First-principles data

| compound | symmetry | method | result |
|---|---|---|---|
| La2ScAu2 | P4/mbm | r2SCAN meta-GGA | magnetic moment on the scandium atom 0.06 Bohr magnetons |
| Nb12CuSn3 | Pmmm | r2SCAN meta-GGA | ε″ (interband, 3 eV) 19; ε″ (interband, 5 eV) 9.8 |
| CuIn5Se4S4 | P-42m | r²SCAN+rVV10 | m* of holes parallel to the (001) plane 3.2 m_0; m_h* along c 4.8 m_0 |
| TlAuBr3 | Cmc21 | r²SCAN+rVV10 | ε″ (interband, 0.5 eV) 0.03; ε″ (interband, 0.75 eV) 0.00; ε″ (interband, 1 eV) 0.01; ε″ (interband, 1.25 eV) 0.20; ε″ (interband, 1.5 eV) 0.45; ε″ (interband, 2 eV) 2.0 |